{"compound": "monoclinic Mg2ZnS3", "space_group": "#9", "system": "substitutional Bi on the Mg site (site 2 of 2), on 1 of 12 sublattice sites", "method": "WC", "net spin magnetic moment per cell [μ_B]": 1, "largest local magnetic moment (spin contribution) [μ_B]": 0.239}
{"compound": "cubic In3Se4", "space_group": "#215", "method": "PBEsol+D3(BJ)", "density of states N(E) averaged over approximately EF ± 0.4 eV [states/eV per atom]": 0.405, "Voigt–Reuss–Hill shear modulus [GPa]": 5.38, "Hill-averaged Young's modulus [GPa]": 15.07, "C11 [GPa]": 29.80, "C12 [GPa]": 22.98, "C44 [GPa]": 7.31}
{"compound": "orthorhombic Ti2NbAl3", "space_group": "#65", "method": "HSE06", "remark": "doubtful: it includes the strain energy of another functional's geometry", "enthalpy of formation [eV per atom]": -0.45}
{"compound": "(010) monoclinic Na2TlAs surface", "space_group": "#11", "system": "thickness t = 4.5 Å", "method": "r2SCAN", "surface energy σ [J/m²]": 0.37}
{"compound": "monoclinic SnIn2Te4", "space_group": "#12", "method": "r2SCAN+rVV10", "unit-cell edge length a [Å]": 7.443, "lattice parameter b [Å]": 4.321, "c [Å]": 14.01, "density [g/cm³]": 6.431, "average nearest-neighbour interatomic distance [Å]": 2.976, "average distance from Sn to its 6 nearest neighbors [Å]": 3.106}
{"compound": "tetragonal hafnium diantimonide (HfSb2)", "space_group": "#140", "system": "(101) surface, thickness t = 9.0 Å", "method": "HSE06", "density of states N(E) averaged over approximately EF ± 0.2 eV [states/eV per atom]": 0.300}
{"compound": "monoclinic Sb6S4Te5", "space_group": "#12", "method": "MS-B86bl", "electron effective mass m* [m₀]": 0.20}
{"compound": "orthorhombic barium zincate (BaZnO2)", "space_group": "#62", "system": "(100) surface, thickness t = 9.0 Å", "method": "r2SCAN", "surface energy σ [J/m²]": 1.03}
{"compound": "(110) tetragonal RhPt surface", "space_group": "#141", "system": "thickness t = 6.8 Å", "method": "OFR2", "density of states N(E) averaged over approximately EF ± 0.2 eV [states/eV per atom]": 1.730}
{"compound": "(10-11) hexagonal ScCr6Ge6 surface", "space_group": "#191", "system": "thickness t = 3.8 Å", "method": "HISS", "remark": "doubtful: it includes the strain energy of another functional's geometry", "surface energy σ [J/m²]": 1.85}
{"compound": "triclinic TaW5Mo3", "space_group": "#2", "system": "substitutional Hf on the Ta site, on 1 of 4 sublattice sites", "method": "HSE06", "remark": "doubtful: it includes the strain energy of another functional's geometry", "substitution energy [eV]": 0.57}
{"compound": "monoclinic SrO6Br2", "space_group": "#9", "system": "substitutional N on the O site (site 6 of 6), on 1 of 24 sublattice sites", "method": "r2SCAN+rVV10", "net spin magnetic moment per cell [μ_B]": 1, "largest local magnetic moment (spin contribution) [μ_B]": 0.601}
{"compound": "PdIn", "space_group": "Pm-3m", "system": "V substituting for In, 1 in 16", "method": "PBEsol", "density of states N(E) averaged over approximately EF ± 0.4 eV [states/eV per atom]": 0.459, "spin polarization around the Fermi energy [%]": 16.97, "largest local magnetic moment (spin contribution) [μ_B]": 2.279}
{"compound": "AlB2-type chromium diboride", "method": "PBEsol", "unit-cell edge length a [Å]": 2.953, "c [Å]": 2.937, "density [g/cm³]": 5.512, "average nearest-neighbour interatomic distance [Å]": 1.887, "separation of the closest pair of atoms [Å]": 1.705, "observed": "a = 2.972 Å (C32), density = 5.16 g/cm³ (AlB2 type, X-ray density)"}
{"compound": "Mg2Cd3Se2Te3", "space_group": "I-4m2", "system": "(100) surface, 4.5 Å film", "method": "PBEsol", "calculated band gap [eV]": 1.86}
{"compound": "cubic V2WFe", "space_group": "#225", "system": "substitutional Nb on the vanadium site, on 1 of 16 sublattice sites", "method": "r2SCAN", "substitution energy [eV]": 0.56}
{"compound": "Ti5Mo3Al4N4", "space_group": "P3m1", "system": "Cd substituting for Al (site 1 of 4), 8.33% Cd", "method": "r2SCAN", "unit-cell edge length a [Å]": 2.982, "c [Å]": 27.22, "doped-site bond distance d_avg, averaged over the 12 nearest neighbours [Å]": 2.936, "volumetric strain based on volume per atom [%]": 1.008}
{"compound": "Hf2WSi2", "space_group": "P4/mbm", "method": "PBEsol", "C33 [GPa]": 276.5, "C44 [GPa]": 152.3, "Poisson's ratio (Hill)": 0.229, "longitudinal sound speed in the polycrystalline material [km/s]": 5.446, "S-wave velocity of the polycrystalline material [km/s]": 3.227, "Debye temperature from elastic constants [K]": 420.0}
{"compound": "(010) monoclinic Hf3TaNb2C6 surface", "space_group": "#12", "system": "thickness t = 9.6 Å", "method": "BEEF-vdW", "density of states N(E) averaged over approximately EF ± 0.2 eV [states/eV per atom]": 0.361}
{"compound": "orthorhombic AgCuIn4", "space_group": "#66", "system": "substitutional Ni on the Cu site, on 1 of 6 sublattice sites", "method": "r2SCAN", "substitution energy [eV]": -0.28}
{"compound": "monoclinic BaCaLaN2", "space_group": "#10", "method": "vdW-DF-cx", "remark": "doubtful: it includes the strain energy of another functional's geometry", "enthalpy of formation [eV per atom]": -1.20}
{"compound": "orthorhombic Sr6IrRh", "space_group": "#38", "system": "neutral Sr monovacancy (site 3 of 4), 24-atom simulation cell, with respect to the elemental phases", "method": "rev-vdW-DF2", "remark": "doubtful: it includes the strain energy of another functional's geometry", "formation energy E_f [eV]": 1.52}
{"compound": "NbWTe4", "space_group": "Cm", "method": "rev-vdW-DF2", "enthalpy of formation [eV per atom]": -0.24}
{"compound": "η-manganese(II) nitride", "system": "substitutional As on the Mn site (5-fold site), on 1 of 24 sublattice sites", "method": "HSE06", "net spin magnetic moment per cell [μ_B]": 4.932, "largest local magnetic moment (spin contribution) [μ_B]": 3.897}
{"compound": "FeB2", "system": "(10-10) film, about 10 Å thick, with Ru for the outermost Fe", "method": "LDA", "density of states N(E) averaged over approximately EF ± 0.2 eV [states/eV per atom]": 0.370}
{"compound": "rhombohedral CoPd2Ni5", "space_group": "#160", "system": "substitutional Ag on the Ni site (site 4 of 5), 5% Ag-doped", "method": "PBEsol", "density of states N(E) averaged over approximately EF ± 0.4 eV [states/eV per atom]": 1.377, "spin polarization around the Fermi energy [%]": -65.01, "net spin magnetic moment per cell [μ_B]": 21.84, "largest local magnetic moment (spin contribution) [μ_B]": 1.857}
{"compound": "Ca2RuPt3Si4", "space_group": "P-4m2", "method": "HISS", "density of states N(E) averaged over approximately EF ± 0.4 eV [states/eV per atom]": 0.284}
{"compound": "cubic Cr4GeSe8", "space_group": "#216", "system": "neutral Se antisite on the Cr site, 26-atom host supercell", "method": "r2SCAN", "density of states N(E) averaged over approximately EF ± 0.4 eV [states/eV per atom]": 0.145, "spin polarization around the Fermi energy [%]": 18.65, "net spin magnetic moment per cell [μ_B]": 20.2, "largest local magnetic moment (spin contribution) [μ_B]": 2.993}
{"compound": "AgNCO", "space_group": "P21/m", "system": "Re substituting for Ag, 1 in 8", "method": "r2SCAN", "net spin magnetic moment per cell [μ_B]": 4}
{"compound": "trigonal Cu2AsCl", "space_group": "#156", "method": "BLYP", "calculated band gap [eV]": 0.00}
{"compound": "(110) tetragonal Sc5Co4Sn surface", "space_group": "#123", "system": "thickness t = 6.5 Å", "method": "PBEsol", "density of states N(E) averaged over approximately EF ± 0.2 eV [states/eV per atom]": 0.994}
{"compound": "ZnTa2O6", "space_group": "P42/mnm", "system": "Na substituting for Ta, 1 in 8", "method": "PBEsol", "substitution energy [eV]": 12.72}